Computed values

Task: estimate the r²SCAN+rVV10 result for CaNa2SbH in P4/mmm.
Answer: ΔHf -0.7 eV per atom

Task: estimate the r²SCAN+U result for the rubidium lithium iron fluoride Rb2LiFeF6 in Fm-3m.
Answer: ΔHf -3.0 eV per atom

Task: estimate the r²SCAN result for TlGeBr3 in R3c.
Answer: ΔHf -0.7 eV per atom

Task: estimate the r²SCAN result for ZnZrO3 in R3c.
Answer: ΔHf -2.8 eV per atom